Calculated properties

Q: What does DFT (PBEsol) give for La- and P-codoped o-Hf0.5Zr0.5O2 (Pca2₁), La at 6.25% and P at 6.25% of the cation sublattice (stress-free, one quasi-random Hf14Zr14La2P2O64 cell, single domain, axis 1 the long one and 3 along the polarization as counted from fluorite) (remark: not checked against measurements; the polar phase is strongly distorted; a more distorted form of the stress-free polar phase is lower)?
A: The piezoelectric coefficient e31 is 0.04 C/m², the piezoelectric coefficient e32 is -3.76 C/m², the piezoelectric coefficient e15 is 0.36 C/m² and the piezoelectric coefficient e24 is 0.24 C/m².

Task: estimate the RPBE-D3//r2SCAN+rVV10 result for BCl3/β-Si3N4(0001) (clean surface) (coverage 0.67 per nm², intact) (remark: not checked against measurements; the surface is metastable, as it has a lower form; at best metastable, as a reacted form is lower in r2SCAN+rVV10).
Answer: adsorption energy (negative if bound) -1.42 eV

Task: estimate the r2SCAN+rVV10 result for wurtzite GaN co-doped with Zn (16.7% of cation sites) and Sn (16.7% of cation sites) (stress-free, one quasi-random Ga32Zn8Sn8N48 cell) (remark: not checked against measurements).
Answer: kt2 (electromechanical coupling) 2.4 %

Q: What does r2SCAN+rVV10 give for t-phase (P42/nmc) Hf0.5Zr0.5O2 with Ca dopants on 3.12% of cation sites and both compensating (1.56%) and uncompensated (1.56%) vacancies on the O sublattice (stress-free, one quasi-random Zr16Hf15CaO62 cell)?
A: The average effective coordination number of Ca is 6.7, the mean bond length at Ca sites is 2.324 Å, the average effective coordination number of Hf is 6.5, the mean bond length at Hf sites is 2.130 Å, the average effective coordination number of Zr is 6.6 and the mean bond length at Zr sites is 2.157 Å.

Task: estimate the r2SCAN+rVV10 result for a free-standing (10-10) film of 4 cation layers cut from hexagonal (P-3m1) La2O3 (indexed on a 3.9 × 3.9 × 6.1 Å cell, bare) (remark: not checked against measurements; it may have no barrier to the lower form; only metastable).
Answer: ⟨M–O⟩ bond length of 2-coordinated O at the higher-vacuum-level termination 2.22 Å, ⟨q_Bader⟩ of O bound to 2 cations at the higher-E_vac surface -1.35 e, ⟨M–O⟩ bond length of 4-coordinated O at the higher-vacuum-level termination 2.47 Å and ⟨q_Bader⟩ of O bound to 4 cations at the higher-E_vac surface -1.39 e

Q: What does r2SCAN+rVV10 give for the etch step (*Ge)Si(OH)3 + H2O(g) → *GeH + Si(OH)4(g) (H2O breaking the last Si-Ge back bond; once the site has reacted with 2 H2O) on H-covered Si0.5Ge0.5(100) surface (2×1, 1 H on each dimer atom) (at the Si that starts bonded to O at 1.63, O at 1.64, O at 1.64 and Ge at 2.39 Å, whose 2.39 Å bond breaks, 1.22 nm² cell) (remark: its k-points omit Γ, so the gap may be too wide; one random arrangement of the alloy)?
A: The slab HOMO energy vs. vacuum before the reaction step is -5.14 eV and the E_LUMO (slab, before reaction, vs. vacuum) is -3.40 eV.

Task: estimate the transition-state theory on rev-vdW-DF2//r2SCAN+rVV10 result for the reaction O-H* + HfCl4 → O-HfCl3* + HCl at a full inhibitor layer of 1,3-dimethylimidazol-2-ylidene (bound by IMe + H* → C5H9N2*; 0.7 per nm²) on amorphous SiO2 with 4.1 OH per nm² (1.45 nm² cell, gas at 10 Pa) (remark: not checked against measurements; one patch of a glass that a learned potential made; the slab has a lower form; with estimated vibrations).
Answer: Arrhenius activation energy for reaction from the adsorbed state (250 °C) 0.76 eV, log10(k/s⁻¹) from the adsorbed state at 250 °C 5.8, log10(k_−1/s⁻¹) for the reverse step at 250 °C 9.2, E_a,des of the gaseous product at 250 °C (Arrhenius) 0.29 eV, log10(k_des/s⁻¹) of the gaseous product at 250 °C 12.8 and log10 of the reaction probability at 250 °C 0.0

Q: What does r2SCAN ΔSCF give for an Al antisite on the N site (AlN) in wurtzite AlN (P63mc, #186) (charge -2, atom: N with 4 Al at 1.83 to 1.94 Å, 3.3 Å from the defect) (remark: such values missed their lab check)?
A: The N 1s core-electron binding energy shift (ΔCEBE) relative to the pristine lattice is -1.33 eV, the initial-state contribution to the N 1s core-level shift relative to the perfect crystal is -1.17 eV and the ΔE_B(N 1s) due to final-state effects (vs. the pristine host) is -0.16 eV.

Q: What does r2SCAN meta-GGA give for a Si dangling bond (backed by three C) near the interface of Al2O3 on 4H-SiC(0001) (0.8 Å into the 4H-SiC from interface 1, the Si face, (0001), of 4H-SiC against Al2O3, total charge 0, reaction: Si• + H2O → Si-OH + H) (remark: one path at one site in one model; an end point may not be fully relaxed; the path dips below its end; more than one step, with one saddle converged; only H's modes are counted, with one too many at the saddle; not checked against measurements)?
A: The zero-point energy correction to the forward activation energy, with hydrogen is -0.010 eV, the ΔZPE of the forward barrier for D is -0.007 eV, the ΔE_ZPE,rev (H) is 0.258 eV, the ZPVE correction to the reverse reaction barrier with D is 0.183 eV, the zero-point energy contribution to ΔE of reaction, with hydrogen is -0.268 eV and the zero-point vibrational energy (ZPVE) correction to the energy of reaction, deuterium case is -0.190 eV.

Task: estimate the HSE06 on r2SCAN geometries result for a Zn atom (with a share of the trapped electrons; neighbours O at 2.06 and 2.08 Å; nearest metal Zn at 2.53 Å; 1.34 Å from the defect) at an O vacancy holding one H (charge -1; as H on metal; the missing O was bonded to 2 Ga and 2 Zn; nearest metals Zn at 1.3 Å, Zn at 1.6 Å, Ga at 2.3 Å, In at 2.8 Å and Ga at 3.2 Å) in amorphous phase of InGaZnO4 (3 K/ps quench) (remark: such values missed their lab check; a learned potential made the glass; it may ionize in a larger cell; metals trap two of the electrons, and in HSE06 such forms are almost never as stable as charge +1; the sign means little, as η is near 1).
Answer: ⁶⁷Zn quadrupolar coupling constant C_Q 23.4 MHz and electric-field-gradient (EFG) asymmetry η 0.97

Q: What does r2SCAN+rVV10 with HSE06 band edges give for Sc replacing Hf (ScHf) in 1T-HfS2 (remark: this method missed its lab check)?
A: The maximum stable charge state, q_max is 0.00 e and the lowest thermodynamically stable charge state is -1 e.

Task: estimate the optB88-vdW//rev-vdW-DF2 result for rutile VO2 (P42/mnm) (remark: not checked against measurements; has imaginary modes; open d shells are described poorly without a U).
Answer: formation enthalpy -2.6 eV atom⁻¹
In the lab, it shows a formation enthalpy of -713 kJ/mol (tetragonal).

Task: estimate the r2SCAN+rVV10 result for tetragonal (P42/nmc) Hf0.5Zr0.5O2 with Mg on 9.38% of the cation sites and compensating vacancies on 4.69% of the O sites (stress-free, one quasi-random Zr15Hf14Mg3O61 cell).
Answer: average effective coordination number of Mg 5.6, mean bond length at Mg sites 2.123 Å, average effective coordination number of Hf 6.7, mean bond length at Hf sites 2.129 Å, average effective coordination number of Zr 6.8 and mean bond length at Zr sites 2.157 Å

Q: What does DFT (PBEsol) give for randomly distributed substitutional Ni on Al sites in trigonal Al3 Ni2 (P-3m1, #164) (6.0 per 100 lattice sites, or 10% of the Al sites)?
A: The r.m.s. atomic displacement √⟨u²⟩ relative to the lattice sites is 0.09 Å and the largest principal strain against the perfect crystal at equal volume (in any cell, uncertain by up to 2 points) is 0.4 %.

Task: estimate the ωB97M-V//ωB97X-D3(BJ) result for SiO⁻ → O⁻ + Si (gas phase) (remark: not checked against measurements; more diffuse functions might bind the anion more).
Answer: energy of dissociation at 0 K 6.78 eV

Task: estimate the TASK result for an In dangling bond (backed by two As and one O) near the interface of HfO2 on In-terminated InAs(001) (0.2 Å into the InAs from interface 1, the upper cation-terminated (001) face of InAs against HfO2) (remark: one site in one model; one charge is only metastable; the same calculation in HSE06 failed its lab check on Si and SiC).
Answer: E_t − E_v (+1/0), InAs 0.84 eV, E_t − E_v (+1/-1), InAs 0.94 eV and E_t − E_v (0/-1), InAs 1.03 eV

Q: What does HSE06 hybrid DFT give for Hg on a lattice site (HgC) in diamond (C) (in its lowest form at each charge) (remark: the spin is unsure)?
A: The (+1/0) thermodynamic transition level above the valence band edge is 1.71 eV, the pressure derivative of the (+1/0) level position above the valence-band maximum is 2 meV/GPa and the pressure coefficient of the (+1/0) transition level relative to the conduction band, as depth below the CBM is 3 meV/GPa.

Task: estimate the r2SCAN+rVV10 result for a CuInP2S6-type monolayer of CuInP2S6 in its polar form (the polar form is taken with its dipole pointing up, doped by two symmetric gates, carriers at 300 K, atoms held fixed) (remark: not checked against measurements; rough if the carriers fill a light pocket).
Answer: electron chemical potential referenced to the valence band maximum (VBM) at a hole density p_2D = 10×10¹³ cm⁻² -84 meV, electron chemical potential referenced to the valence band maximum (VBM) at a hole density p_2D = 3×10¹³ cm⁻² -15 meV, electron chemical potential referenced to the valence band maximum (VBM) at a hole density p_2D = 1×10¹³ cm⁻² 13 meV, Fermi level relative to the conduction band minimum at an electron density of 1×10¹³ cm⁻² 71 meV and Fermi level relative to the conduction band minimum at an electron density of 3×10¹³ cm⁻² 198 meV

Task: estimate the HSE06 hybrid DFT result for the vacancy–Sn complex (VO–SnHf) in m-HfO2 (in its lowest form at each charge) (remark: not checked against measurements).
Answer: formation energy relative to the unstrained crystal at -1.5% hydrostatic volume strain, charge +2, Fermi energy at the valence band edge -11 meV, formation energy relative to the unstrained crystal at +1.5% hydrostatic volume strain, charge +2, Fermi energy at the valence band edge -19 meV, ΔE_form (-2% biaxial strain, (001) plane, q = +2, E_F at VBM) -193 meV, ΔE_form (+2% biaxial strain, (001) plane, q = +2, E_F at VBM) 1 meV, change in defect formation energy at -1% strain under uniaxial stress along [100], charge state +2, Fermi level at the VBM -44 meV and change in defect formation energy at +1% strain under uniaxial stress along [100], charge state +2, Fermi level at the VBM 37 meV

Task: estimate the rev-vdW-DF2 result for SiH3SiH2SiH2* → SiH2SiH2* + SiH3* on the Si-terminated TiSi(210) surface (b < c < a).
Answer: silicon–silicon distance in the transition structure (bond being broken) 3.54 Å, absolute value of the transition-state imaginary frequency, frozen slab 108 1/cm, net adsorbate charge at the transition state from Bader analysis -0.76 e and E_ZPE(TS) − E_ZPE(IS) -0.02 eV

Task: estimate the r2SCAN on HSE06 geometries result for the H–vacancy complex (H_i–v_Mg) in periclase (MgO) (charge 0, spin 1/2, about C4v symmetry, nucleus: Mg with 6 O at 2.04 to 2.15 Å, 2.14 Å from the atom with the most spin, mean of 4 alike) (remark: HSE06, which gave the structure, may spread the hole too far; the isotropic part lacks core polarization).
Answer: isotropic hyperfine constant a(²⁵Mg) 2.02 MHz and axial component b of the ²⁵Mg hyperfine tensor (A_∥ = A_iso + 2b) -0.13 MHz

Task: estimate the DD-RSH-CAM result for Ti replacing Al (TiAl) in YAG (Y3Al5O12) (Ia-3d, #230) (on the 16a site with 6 O neighbours at a mean 1.92 Å) (remark: less sure for a partly filled d or f shell; the host's gap may be too wide; this method missed its lab check).
Answer: (+1/0) thermodynamic transition level above the valence band edge 4.97 eV and (+1/0) thermodynamic transition level below the conduction band edge 3.12 eV

Q: What does r2SCAN meta-GGA give for a Zn atom (bonded to 4 O; 2.79 Å from the defect) at interstitial H (charge -1; as H on metal; nearest metals Zn at 1.7 Å, In at 1.9 Å, Zn at 2.8 Å, Zn at 2.9 Å and Zn at 3.2 Å) in amorphous indium gallium zinc oxide with an atomic ratio of In:Ga:Zn = 1:3:6 (remark: not checked against measurements; a learned potential made the glass; usually not the lowest form at this charge; without the cell's charged background, about 0.2 eV higher per unit of positive charge; with the core hole its sign may differ)?
A: The initial-state contribution to the Zn 1s binding energy shift from the average over Zn atoms in the defect-free film is -0.27 eV and the ΔE_B(Zn 1s, initial state) with respect to the same site in the defect-free cell is -0.05 eV.

Q: What does RPBE//rev-vdW-DF2 give for SiF2I2 adsorbed on Si-terminated Mo5Si3(110) (remark: the same calculation in rev-vdW-DF2 missed its lab check)?
A: The adsorption energy E_ads (negative = bound) is 0.48 eV and the E_f (vs. HF(g), SiH4(g), HI(g), H2(g)) is -2.89 eV.

Q: What does PBEsol at r2SCAN's lattice give for the Ge–C complex (GeAl–CO) in sapphire (Al2O3) (charge -1, C1 symmetry)?
A: The C–Ge bond length at the defect is 1.770 Å.

Q: What does rev-vdW-DF2//r2SCAN+rVV10 give for the etch step COF2(g) → COF (on 1 Ga and 1 N) + F (on 1 Ga) (COF2 breaking its C-F bond) on clean GaN(10-10) surface (0.99 nm² cell) (remark: not checked against measurements; a barrierless path may exist; the path starts from an adduct; the saddle covers only a later part of the step; the saddle covers only part of the step)?
A: The E_a (reverse) is 1.83 eV.

Task: estimate the r2SCAN meta-GGA result for Si (Fd-3m) (in uniaxial strain normal to (100), lateral lattice held).
Answer: length of the most stretched Si–Si bond at 15% tensile strain 2.479 Å, length of the most stretched Si–Si bond at 18% tensile strain 2.505 Å, length of the most stretched Si–Si bond at 21% tensile strain 2.531 Å, length of the most stretched Si–Si bond at 24% tensile strain 2.558 Å, length of the most stretched Si–Si bond at 27% tensile strain 2.585 Å and length of the most stretched Si–Si bond at 30% tensile strain 2.612 Å

Q: What does r2SCAN+rVV10 give for a vacuum-separated ZrO2 (010) slab containing 6 cation planes and constructed from the antipolar orthorhombic structure (space group Pbca) (indexed on a 10.1 × 5.3 × 5.1 Å cell, at +3% biaxial strain, bare) (remark: not checked against measurements; it may have no barrier to the lower form; only metastable)?
A: The size of the in-plane polar shift between the cation and anion sublattices in the middle of the film is 0.063 Å and the mid-film cation–anion polar displacement (out-of-plane magnitude) is 0.000 Å.

Task: estimate the r2SCAN+rVV10 result for the reaction Si-O + HBr → Si-Br + H-O of one molecule with one Si-O bond in low-k organosilicate glass (SiCOH) with a 1:1 CH3:Si ratio (Si22C22O33H66 supercell) (at one 1.63 Å bond picked as typical, with the attacked Si bonded to 3 O and 1 C, and the leaving O to 2 Si at an angle of 133° to the bond, in the product) (remark: the glass is a bond-switching model).
Answer: Bader effective charge of the Si being attacked 3.02 e, net atomic charge of the leaving O from Bader analysis -1.47 e, AIM charge on the bromine atom from the reactant molecule -0.70 e and q_Bader(transferred H) 0.65 e

Task: estimate the rev-vdW-DF2 with HSE06 band edges result for interstitial Zn in 3C-SiC (F-43m) (with the pure elements as reservoirs) (remark: a lower state may be missing; not checked against measurements).
Answer: ΔH_f (E_F = E_VBM + E_g/2) 5.61 eV and ground-state defect charge for E_F − E_V = E_g/2 2 e

Q: What does transition-state theory on r2SCAN+rVV10 give for the reaction Mo(NMe2)4 → Mo(NMe2)3* + NMe2* (with further changes of bonds; Mo(NMe2)4 = tetrakis(dimethylamido)molybdenum) on native oxide of Co metal (wurtzite CoO(0001) model, 5.7 bridging OH groups per nm²) (1.40 nm² cell, gas at 10 Pa) (remark: this method missed its lab check on sticking probabilities; an electron probably moves on adsorption; includes a rearrangement of the surface; with estimated vibrations)?
A: The log10 of the frequency factor for reaction of the adsorbed molecule in s⁻¹ at 250 °C is 12.1 and the log10(k/s⁻¹) from the adsorbed state at 250 °C is 5.6.

Q: What does RPBE ΔSCF on r2SCAN+rVV10 geometries give for an N atom (in C8H21N2Si; bonded to 2 C and Si, and to Si of the surface; one of 2 alike) of reacted SiH2(NEt2)2 (split into C8H21N2Si (on Co and Si) and H (on Co)) on bare CoSi2(111), ending in a Si-Co-Si trilayer (coverage 0.91 per nm²) (remark: its lab check passed, but had no case like this; other products may be lower)?
A: The BE(N 1s) relative to the Fermi edge with single-line experimental calibration is 399.37 eV.